Simulation summary

At the r2SCAN ΔSCF on r2SCAN+rVV10 geometries level, an N atom (in C10H24N3W; bonded to 2 C and W) of reacted W(NtBu)2(NMe2)2 (split into C10H24N3W (on Mo) and C2H6N (on Mo)) on clean Mo(110) (adsorbed at a surface density of 0.65 × 10¹⁴ per cm²) (remark: not checked against measurements; other products may be lower) shows a core-level N 1s binding-energy shift (relative to N bonded to 2 C and W in gaseous W(NtBu)2(NMe2)2, after adding the adsorbate-free surface's work function) of -0.21 eV, an initial-state part of the N 1s shift (relative to N bonded to 2 C and W in gaseous W(NtBu)2(NMe2)2, after adding the adsorbate-free surface's work function) of 1.76 eV and a final-state (screening) part of the N 1s shift (relative to N bonded to 2 C and W in gaseous W(NtBu)2(NMe2)2, after adding the adsorbate-free surface's work function) of -1.97 eV.
According to r2SCAN with a full core hole, an O atom (neighbours Zn at 1.94 Å (which has 4 O), Zn at 1.94 Å (4 O), Zn at 1.98 Å (4 O), Zn at 2.05 Å (4 O)) in InGaZnO4 in a low-density amorphous state at 4.75 g/cm³ (defect-free quenched configuration #4, spectral broadening 1 eV, measured ZnO peak used as the energy calibration standard) (remark: such values missed their lab check; a learned potential made the glass) has a rising-edge energy at 0.25 Mb in the O K-edge absorption spectrum of 531.90 eV, an E_centroid (O K-edge XAS, 528–548 eV) of 538.83 eV, an O K-edge XANES peak energy (peak 1 of 3) of 534.2 eV, an O K-edge NEXAFS peak energy (2nd peak out of 3) of 537.2 eV and an O K-edge absorption peak energy (3rd of 3 peaks) of 545.3 eV.
According to DD-r2SCAN, the Al self-interstitial in AlN (spin magnetic moments of 1 and 0 μB in charge states 0 and -1, respectively, metastable in charge state -1) (remark: such values missed their lab check) has a 0 K emission peak width (FWHM) for capture of a VBM hole by the -1 charge state of 0.55 eV.
According to HSE06 (partly with r2SCAN force constants) + T-matrix and Boltzmann transport, interstitial N in 3C-SiC in F-43m (charge +1, 2 unpaired electrons, no free-carrier scattering, 1e20 defects/cm³) (remark: the same calculation in r2SCAN missed its lab check on dopants that give free carriers; the defect's scattering is probably a little low; leaves out scattering by the defect's spin or reorientation; may not be converged in the phonon mesh; from a small supercell, whose images affect the defect strongly) has a relative lowering of the 300 K lattice thermal conductivity of 50 % and an increase in thermal resistivity at 300 K of 1.9 m K/kW.